Calculated properties

r²SCAN+D3(BJ) gives ordered In0.25Ga0.75Te0.75S0.25 (space group P3m1, trigonal) (under 2 GPa) a lowest optical phonon at the zone centre (negative if imaginary) of 24.29 cm⁻¹.

PET-MAD-S 1.6 (machine-learned potential) gives ordered Cd0.6Hg0.4S0.8Te0.2 (space group Imm2, orthorhombic) (remark: without LO-TO splitting) a top optical phonon of 265 cm-1.

r2SCAN predicts that Cs2ThBr2I4 (space group C2/m, monoclinic) has a lattice constant a of 14.10 Å, a lattice constant b of 8.595 Å, a lattice constant c of 6.943 Å, a density of 4.625 g/cm³, a mean distance to the nearest neighbour of 3.145 Å and a β of the conventional cell of 96.06 °.

PBEsol predicts that MgZrMn4 (space group F-43m) has an energy of formation of -0.05 eV/atom.

PBEsol0 gives CuAgZnSiSTe3 (space group P1, triclinic) (ε_biax = +0.8% in the (001) plane) a theoretical smallest direct gap of 1.669 eV.

PET-OMAD-S (machine-learned potential) gives PbHgSTe (space group Pmm2, orthorhombic) (using the CdHgSTe cell parameters) a lowest optical phonon at the zone centre (negative if imaginary) of -66.23 cm⁻¹.

PET-MAD-S 1.6 (machine-learned potential) gives W3SiGe5 (space group C2, monoclinic) (+1.8% [001]/[010] shear strain) an energy relative to the unstrained cell of 1.906 meV/atom and a shear stress of 2.327 GPa.

r2SCAN gives La6InAgZn4 (space group I4/mmm, tetragonal) (uniaxially strained by +1.2% along [001]) (remark: without LO-TO splitting) a top optical phonon of 130 cm-1.

HSE06 predicts that Na2MgZnAs2 (space group P-4m2) has a volume of 21.9 Å³/atom.

SevenNet-0 (machine-learned potential) predicts that HfPt5Al4 (space group P4/mmm, tetragonal) has an energy of formation of -0.99 eV/atom.

LDA gives InPOTeSe2 (space group P1, triclinic) a mean electron mass of 0.28 m_e.

HSE06 predicts that SnTiO3 (space group P2_1/m, monoclinic) (+2.4% (010) biaxial strain, out-of-plane dimension fixed) has a theoretical smallest direct gap of 3.339 eV.